Simulation summary

Within r²SCAN, CeZnGeH (P3m1) is found to have a net magnetization of 0.00 μ_B/atom.
BaPdNp₂S₄ (Cmcm) was studied in HSE06, where its computed E_g^dir equals 0.98 eV.
Within r2SCAN+rVV10, In2(SO4)3·5H2O (P-1) is found to have an effective electron mass in the b direction of 0.59 m0, an electron effective mass at 8° from the normal to the ab plane of 0.63 m0 and an effective mass of conduction electrons along a direction inclined 9° to the reciprocal lattice vector a* of 0.71 m0.
K₂FeF₅·H₂O (C2/c) was studied in r2SCAN+U, where its density equals 2.75 g cm⁻³.
Within r²SCAN, Ca2RhGa7 (P-4m2) is found to have a density of states at the Fermi energy of 0.36 per eV per atom.
BaRh₂P₂ (I4/mmm) was studied in r²SCAN, where its interband contribution to ε_2 at 3 eV equals 9.6 and its interband contribution to ε_2 at 5 eV equals 6.6.
Within r²SCAN, ZrRhP (P2₁/m) is found to have a Bader volume averaged over Zr sites of 12.9 Å3, a Bader volume averaged over Rh sites of 16.6 Å3 and a Bader volume averaged over P sites of 16.5 Å3.
Al₂S₂BrCl (Cm) was studied in HSE06, where its computed VBM–CBM gap equals 4.41 eV.